First-principles data

Task: estimate the rVV10 result for a neutral Ge vacancy in GeSi2C2Sn in P3m1 (24-atom cell, from the pure elements) (remark: doubtful: it includes the strain energy of another functional's geometry).
Answer: ΔEf -0.49 eV

Q: What does DFT-r2SCAN give for the neutral point defect v_N (next to 3 Ge) in HfGe5N8 in I-4 (28-atom supercell, referenced to the pure elements) (remark: doubtful: it includes the strain energy of another functional's geometry)?
A: The ΔEf is 2.70 eV.

Q: What does PET-MAD-S 1.6 (machine-learned potential) give for a neutral Sc-on-Na antisite defect in NaMg4Sc intermetallic in F-43m, No. 216 (24-atom cell, from the pure elements)?
A: The ΔEf is -0.85 eV.

Q: What does SevenNet-0 (machine-learned potential) give for a neutral Si-on-Ge antisite in SiGe in Pmma (under -1.2% of biaxial strain in the (100) plane ({110} on the underlying cubic axes), 32-atom cell, Si-rich)?
A: The ΔEf is -0.03 eV.